First-principles data

| crystal | system | functional | remark | change in Griffith work of interfacial separation per solute atom (Rice-Wang, negative if embrittling), solute at the energetically preferred site on either fracture surface [eV] |
|---|---|---|---|---|
| Au at the fcc Cu Σ9 (221)[1-10] symmetric tilt GB | solute coverage of one atom per 0.77 nm² | DFT (PBEsol) | only its sign in r2SCAN was checked against measurements | -0.38 |